DFT results

| formula | space group | theory | formation energy per atom [eV/atom] |
|---|---|---|---|
| C<sub>10</sub>H<sub>10</sub>ClCrNO<sub>3</sub> | P-1 | r²SCAN+rVV10 | -0.37 |